D022 NbPd$_3$ (#139), Cd$_{\mathrm{Nb}}$ center, dopant: Cd, 11.1%
functional: DFT (PBEsol)
mean density of states in a window of roughly ±0.4 eV centred on E$_F$: 0.515 states/eV per atom

Sn$_6$GaGe$_8$C$_3$ (#1), middle pair
functional: r2SCAN meta-GGA
mean density of states in a window of roughly ±0.4 eV centred on E$_F$: 0.112 states/eV per atom

Ca$_4$MgIn$_3$ (#166), Si$_{\mathrm{In}}$ center (14-fold site), substitution level 1/12
functional: rMS-RPBEl
mean density of states in a window of roughly ±0.4 eV centred on E$_F$: 0.459 states/eV per atom

Hf6TiC7 (R-3m), neutral C vacancy (site 1 of 4), 42-atom cell
functional: r2SCAN+SOC
mean density of states in a window of roughly ±0.4 eV centred on E$_F$: 0.152 states/eV per atom

Nb4O5 (P42/nmc), N substituting for O (site 1 of 2), 5% N
functional: r2SCAN meta-GGA
mean density of states in a window of roughly ±0.4 eV centred on E$_F$: 0.327 states/eV per atom

HfNb$_3$V$_2$N$_6$ (#156), neutral v$_{\mathrm{V}}$ center (site 1 of 2), calculated in a cell of 48 atoms
functional: HSE06 hybrid DFT
mean density of states in a window of roughly ±0.4 eV centred on E$_F$: 0.252 states/eV per atom

LaScGa$_2$ (#225), neutral V$_{\mathrm{Ga}}$ center, calculated in a cell of 32 atoms
functional: HSE12
mean density of states in a window of roughly ±0.4 eV centred on E$_F$: 0.400 states/eV per atom

face-centered cubic gold, In$_{\mathrm{Au}}$ center, substitution level 1/27
functional: DFT (PBEsol)
remark: doubtful
mean density of states in a window of roughly ±0.4 eV centred on E$_F$: 0.327 states/eV per atom

Sr$_2$FeAlO$_6$ (#123), Ge$_{\mathrm{Al}}$ center, substitution level 1/4
functional: MS0
remark: doubtful
mean density of states in a window of roughly ±0.4 eV centred on E$_F$: 0.220 states/eV per atom
spin polarization near the Fermi level: -17.42 %
net spin magnetisation per cell: 14.11 μB

Sc$_2$NiGa (#123)
functional: r2SCAN meta-GGA
mean density of states in a window of roughly ±0.4 eV centred on E$_F$: 0.580 states/eV per atom

Ru$_6$IrAg (#123), Pd$_{\mathrm{Ag}}$ center, substitution level 1/4
functional: HSE06 hybrid DFT
mean density of states in a window of roughly ±0.4 eV centred on E$_F$: 0.848 states/eV per atom

ScPd2Zn3 (P6/mmm), Cd substituting for Zn, 1 in 18
functional: HSE06 hybrid DFT
mean density of states in a window of roughly ±0.4 eV centred on E$_F$: 0.453 states/eV per atom